Computed values

[GGA-PBEsol] HfZr2O6 [Immm]: maximum first-shell bond length around zirconium = 2.196 Å
[GGA-PBEsol] S2Zr [No. 29], [100] axis strained uniaxially by -0.75%: maximum first-shell bond length around zirconium = 2.677 Å, strain averaged over the two transverse directions = 0.272 %
[GGA-PBE] Ba4HfZrTi2O12 [Amm2]: maximum first-shell bond length around zirconium = 2.135 Å
[GGA-PBEsol] Ge3O8Zr [No. 21], biaxially strained by -3% in the (100) plane: maximum first-shell bond length around zirconium = 2.063 Å, strain perpendicular to the (100) plane = 3.146 %
[r²SCAN] N3Ti2Zr [No. 71], biaxially strained by -0.5% in the (001) plane: maximum first-shell bond length around zirconium = 2.236 Å, strain perpendicular to the (001) plane = 0.330 %
[r²SCAN] HfO8Ti2Zr [No. 21]: maximum first-shell bond length around zirconium = 2.166 Å
[GGA-PBEsol] ordered Zr0.25Ti1.75N [No. 8], biaxially strained by -2% in the (001) plane: maximum first-shell bond length around zirconium = 2.180 Å, strain perpendicular to the (001) plane = 2.059 %
[r2SCAN+D3(BJ)] HfSe8TiZr2 [No. 10], biaxially strained by +1% in the (100) plane: maximum first-shell bond length around zirconium = 2.705 Å, strain perpendicular to the (100) plane = -0.483 %
[r²SCAN] Sr4ZrTi3O12 [Pmmm], -0.5% biaxial strain in the (010) plane: maximum first-shell bond length around zirconium = 2.073 Å, strain perpendicular to the (010) plane = 0.324 %
[GGA-PBE] Sr2HfZrO6 [Amm2], at 12 GPa: maximum first-shell bond length around zirconium = 2.048 Å, (V − V_0)/V_0 = -6.609 %
[GGA-PBEsol] Ge2NiZr [No. 31]: maximum first-shell bond length around zirconium = 3.138 Å
[r2SCAN+D3(BJ)] ordered Zr0.5Ti0.5Se2 [No. 10], biaxially strained by -2.4% in the (100) plane: maximum first-shell bond length around zirconium = 2.650 Å, strain perpendicular to the (100) plane = 1.288 %